First-principles data

Crystal & Case & Method & Remark & A_iso(¹³⁹La) [MHz] & Anisotropic HF constant b of ¹³⁹La (defined by A∥ = a + 2b) [MHz] \\
\hline
hexagonal La2O3 & complex of Al incorporated on the La sublattice and N incorporated on the O sublattice, charge 0, spin 1/2, on the O site with 6 La at a mean 2.73 Å, about Cs symmetry, nucleus: La with 6 O at 2.36 to 2.85 Å and 1 N at 2.75 Å, 2.75 Å from the atom with the most spin, mean of 2 alike & DD-PBE0 on HSE06 geometries & this charge is never the stable one; the isotropic part lacks core polarization & -15.7 & -1.55 \\